{"formula": "Mo₂C", "sg": "Pbcn, No. 60", "case": "Sc atom occupying a Mo lattice site (ScMo)", "xc": "optB86b-vdW on r²SCAN geometries", "remark": "not checked against measurements", "solution energy of Sc relative to bulk Sc and bulk Mo [eV]": -0.95}
{"formula": "a 5-atom Nb cluster on Cu(100)", "case": "lowest flat-lying form", "xc": "r²SCAN+rVV10", "min. d(Nb–Nb), intracluster [angstrom]": 2.29, "shortest adsorbate–Cu(surface) distance [angstrom]": 2.45, "net Bader charge of the cluster [e]": 1.70, "net spin magnetisation of the cluster by Hirshfeld partitioning [μ_B]": 0.0, "cluster adhesion energy referenced to the unrelaxed gas-phase cluster in its supported shape (positive means bound) [eV]": 12.43}
{"formula": "amorphous oxide with a metal composition of In:Ga:Zn = 2:1:1", "case": "In atom (bonded to 7 O; 2.88 Å from the defect) at interstitial H (charge +1; as a hydroxyl; nearest metals Zn at 2.5 Å, In at 2.5 Å, Ga at 2.7 Å, In at 2.7 Å and In at 2.9 Å)", "xc": "DFT-r2SCAN", "remark": "not checked against measurements; a learned potential made the glass; includes a lasting rearrangement of the glass; without the cell's charged background, about 0.2 eV higher per unit of positive charge; with the core hole its sign may differ", "initial-state In 1s core-level binding energy shift relative to the In average in the defect-free film [eV]": -0.10, "defect-induced initial-state shift in the In 1s binding energy of the same atom [eV]": 0.26}
{"formula": "bare, unpassivated (1̄11) surface of the monoclinic polymorph of ZrO₂", "case": "C atom (bonded to 3 H and C; one of 3 alike) of intact adsorbed dicobalt hexacarbonyl tert-butylacetylene, 0.75 nm⁻² coverage", "xc": "r²SCAN+rVV10", "remark": "at best metastable, as a reacted form is lower", "d_C-H [angstrom]": 1.09, "d_C-C [angstrom]": 1.54, "Δz above the uppermost heavy atom of the adsorbate-free surface [angstrom]": 5.1}
{"formula": "Si migration at Ir(111) (toward the bulk)", "case": "1.7 silicon atoms per square nanometre, from its most stable site on the surface to its most stable site 2.15 to 4.3 Å down", "xc": "rev-vdW-DF2", "remark": "not checked against measurements; the saddle leads to a state with a displaced host atom", "overall activation barrier Ea (not ZPE-corrected) [eV]": 4.81, "ΔE_ZPE (transition state minus initial state) [eV]": 0.02}
{"formula": "a-Ga-Zn-O (cation ratio Ga:Zn = 5:1)", "case": "O atom (bonded to 2 Ga; 2.50 Å from the defect) at an O vacancy holding one H (charge -1; as H on metal; the missing O was bonded to 3 Ga; nearest metals Ga at 1.8 Å, Ga at 1.8 Å, Ga at 1.9 Å, Zn at 3.6 Å and Ga at 3.6 Å)", "xc": "DFT-r2SCAN", "remark": "such values missed their lab check; a learned potential made the glass; metals trap two of the electrons", "electric quadrupole coupling constant C_Q of the O-17 nucleus [MHz]": -5.27, "asymmetry parameter of the nuclear quadrupole interaction": 0.77}
{"formula": "4H-SiC", "sg": "P63mc", "case": "Ca on Si's site, 4H polytype, charge -1, spin 1/2, on the quasi-cubic site of Si, about Cs symmetry, nucleus: C with 4 Si at 1.87 to 1.90 Å, 2.73 Å from the atom with the most spin, mean of 2 alike", "xc": "DD-PBE0 on HSE06 geometries", "carbon-13 contact hyperfine coupling [MHz]": 13.8, "dipolar ¹³C hyperfine coupling constant T (A∥ = a_iso + 2T) [MHz]": 6.40, "integrated spin magnetization in the atom's Voronoi volume [electrons]": 0.055}
{"formula": "SiF₂CH₃(ads) → SiFCH₃(ads) + F(ads) on CoSi₂(110) with mixed Co/Si termination", "xc": "RPBE//rev-vdW-DF2", "activation energy (Ea) relative to the adsorbed reactant state [eV]": 0.48}
{"formula": "reaction H2* → 2 H* on Si-terminated IrSi(011) (axes b < a < c) precovered with 8.9 Cl per nm²", "case": "surface cell area 1.57 nm²", "xc": "r²SCAN+rVV10//rev-vdW-DF2", "remark": "the same calculation in rev-vdW-DF2 missed its lab check on clean surfaces' barriers; it binds differently on the clean surface; the clean surface's value is doubtful; the top lies below the separated reactants or products", "transition-state energy relative to that on the clean surface, both referenced to the gas phase [eV]": -0.60}
{"formula": "SiH₃N(CH₃)₂* dissociating into SiH₂N(CH₃)₂* and H* on Ru/Si-terminated RuSi (CsCl type) (110) precovered with 4.1 N(CH₃)₂ per square nanometre", "case": "surface cell area 0.97 nm²", "xc": "r²SCAN+rVV10//rev-vdW-DF2", "remark": "the same calculation in rev-vdW-DF2 missed its lab check on clean surfaces' barriers; the surface itself rearranges; the layer rearranges into a higher form than its reference, and a lower one may exist; a pose with a barely broken bond is lower; an adsorbed state may be short-lived; an earlier saddle may be higher", "activation energy (Ea) relative to the adsorbed reactant state [eV]": 0.21}
{"formula": "elementary step Hf(NH)Br₄* → HfBr₄* + NH* on HfN(100) with mixed Hf/N termination", "xc": "harmonic transition-state theory on RPBE//rev-vdW-DF2", "remark": "the saddle has no imaginary mode on a rigid slab; the barrier may be too low, as DFT didn't follow the whole path", "log10(kf/s⁻¹) at 200 °C": -9.9, "log10(kf/s⁻¹) at 300 °C": -6.0, "log10(kf/s⁻¹) at 400 °C": -3.3, "log10 kb (s⁻¹ per site, unit coverages) at 300 °C": 2.7}
{"formula": "RhCl₃F₃ + HCl → RhCl₄F₂ + HF (gas-phase protonolysis)", "xc": "r²SCAN-D4//ωB97X-D3(BJ)", "remark": "the same calculation in ωB97M-V missed its lab check on activation energies; a ground state's spin is unsure; a species has a lower, rearranged form", "ΔH_act at 298 K (quartet PES, separated reactants as zero) [kJ mol⁻¹]": 23.0}
{"formula": "the reaction SiH3Cl* → SiH2Cl* + H* on Ni-terminated δ-Ni2Si(100) (axes b < a < c) precovered with 13.4 Si per nm²", "case": "1.05 nm² cell", "xc": "harmonic transition-state theory on RPBE//rev-vdW-DF2", "remark": "the surface itself rearranges; the reactant is unbound in this method, so this means little", "log10(kf/s⁻¹) at 200 °C": 5.4, "log10(kf/s⁻¹) at 300 °C": 6.5, "log10(kf/s⁻¹) at 400 °C": 7.2}
{"formula": "amorphous InGaZnO₄ cooled from the melt at 270 K/ps", "case": "In atom (neighbours O at 2.07, 2.10, 2.13, 2.13 and 2.17 Å; nearest metal Ga at 3.10 Å; 5.12 Å from the defect) at an O vacancy holding one H (charge 0; as H on metal; the missing O was bonded to 1 In, 1 Ga and 2 Zn; nearest metals Ga at 1.8 Å, Zn at 1.9 Å, Zn at 2.2 Å, In at 2.4 Å and Zn at 3.4 Å)", "xc": "LAK on r²SCAN geometries", "remark": "not checked against measurements; a learned potential made the glass; it may ionize in a larger cell; the isotropic part lacks core polarization; this form is never the stable one in HSE06", "A_iso(¹¹⁵In) [MHz]": 115, "¹¹⁵In hyperfine interaction along the principal axis of weakest coupling [MHz]": 113, "intermediate-magnitude principal value of the ¹¹⁵In hyperfine tensor [MHz]": 113, "¹¹⁵In A-tensor principal value (largest by absolute value) [MHz]": 118}
{"formula": "amorphous oxide with a metal composition of In:Ga:Zn = 2:3:1", "case": "In atom (bonded to 6 O; 3.92 Å from the defect) at an O vacancy with one H 2.9 Å away (charge -1; as H on metal; the missing O was bonded to 2 In and 2 Ga; the metals nearest to the vacant site are Zn at 0.9 Å, In at 2.2 Å, In at 2.4 Å, Ga at 2.6 Å and Zn at 3.4 Å)", "xc": "DFT-r2SCAN", "remark": "not checked against measurements; a learned potential made the glass; metals trap two of the electrons, and in HSE06 such forms are almost never as stable as charge +1; without the cell's charged background, about 0.2 eV higher per unit of positive charge; with the core hole its sign may differ", "initial-state In 1s core-level binding energy shift relative to the In average in the defect-free film [eV]": 0.14, "defect-induced initial-state shift in the In 1s binding energy of the same atom [eV]": -0.36}
{"formula": "Si/Ti-terminated C54-TiSi₂(131) (axes a < b < c) with adsorbed cyclo[CH(SiI₂)CHCHCHCH]", "xc": "optB88-vdW//rev-vdW-DF2", "remark": "the same calculation in rev-vdW-DF2 missed its lab check; some starts fell apart, so it may be short-lived", "reaction energy of formation from gaseous HI, SiH₄, CH₄ and H₂ [eV]": 1.36}